DFT results

1. Ti5Co4Ir (space group P4/mmm, no. 123): r²SCAN calculated Eg^SOC 0.00 eV